tetragonal Au6LaSi2 (P4/mmm) was studied in r2SCAN, where its formation energy from the elements equals -0.40 eV per atom. Ga4BiAs3 (Amm2) was studied in r²SCAN+rVV10, where its Bi-site Vzz equals -8.70 ×10²¹ V/m², its electric field gradient asymmetry η at the bismuth nucleus equals 0.09, its magnitude of the Bi quadrupole coupling constant equals 88.8 MHz and its highest ν_NQR(Bi) equals 14.8 MHz. Within r²SCAN+U shifted to the HSE06 gap, InCrVF6 (P312) is found to have a static refractive index n(0) of 1.66, an ε_inf of 2.76, a refractive index at 589 nm of 1.74, a long-wavelength refractive-index anisotropy of 0.044, an optical birefringence at 589 nm of 0.093 and a photon energy at which the direct absorption coefficient reaches 1 μm⁻¹ of 2.48 eV. trigonal CdCoO6Te (P-31c) was studied in r²SCAN+U, where its formation energy from the elements equals -1.18 eV per atom. Within r2SCAN, Pt7Al (Fm-3m) is found to have a calculated electronic band gap of 0.00 eV. monoclinic CdNa2O6Rh2 (C2/m) was studied in r2SCAN, where its magnetization equals 0.17 T and its spin polarization at the Fermi level equals -100 %. orthorhombic IrN2RhSr2 (Pmmm) was studied in r2SCAN, where its mean Bader effective charge QB of Sr equals 1.46 e, its mean Bader effective charge QB of Rh equals -0.14 e, its mean Bader effective charge QB of Ir equals -0.17 e and its mean Bader effective charge QB of N equals -1.30 e. tetragonal Ga2SSe2 (I41md) was studied in HSE06, where its calculated smallest direct band-gap energy Eg,dir equals 2.89 eV and its calculated Eg^SOC equals 2.84 eV. orthorhombic Ca2NpS4 (Pbam) was studied in r2SCAN, where its mean Bader effective charge QB of Ca equals 1.54 e, its mean Bader effective charge QB of Np equals 2.07 e and its mean Bader effective charge QB of S equals -1.29 e. La2PuS5 (Pnma) was studied in r2SCAN, where its avg. Bader vol. (La) equals 20.4 Å3, its avg. Bader vol. (Pu) equals 18.3 Å3 and its avg. Bader vol. (S) equals 25.7 Å3. Within HSE06, monoclinic C5H11MnNO6 (Cc) is found to have a calculated electronic band gap of 4.96 eV. Within r²SCAN+U, triclinic BaBiLaNiO6 (P1) is found to have a single-crystal elastic constant C44 of 67.1 GPa, a single-crystal elastic constant C55 of 66.4 GPa, a single-crystal elastic constant C66 of 52.8 GPa, a single-crystal elastic constant C14 of 1.0 GPa, a single-crystal elastic constant C15 of -7.4 GPa and a single-crystal elastic constant C16 of 4.7 GPa.